DFT results

CuIr2O6 in P42/mnm, O-site S (site 1 of 2), 1 of 24 replaced by LDA (remark: doubtful: it includes the strain energy of another functional's geometry) → ΔE_sub 2.12 eV
AuPt12Mg3 in P4/mmm, Mg-site Li (site 1 of 2), 1 of 6 replaced by PBEsol → ΔE_sub 0.86 eV
MnWVTi in F-43m, Mn-site Cr, 1 of 8 replaced by HSE06 (remark: doubtful: it includes the strain energy of another functional's geometry) → ΔE_sub -0.37 eV
SnGe3Si in Cm, Ge-site Ga (site 4 of 6), 1 of 18 replaced by PET-MAD-S 1.6 (machine-learned potential) → ΔE_sub -0.31 eV